DFT results

Y4InN5 [R-3m] | PET-OMat-S (machine-learned potential) | G$_{VRH}$: 96.65 GPa | Hill Young's modulus E$_H$: 239.8 GPa | C$_{11}$: 302.3 GPa | C$_{12}$: 90.80 GPa | C$_{13}$: 76.17 GPa | C$_{33}$: 297.2 GPa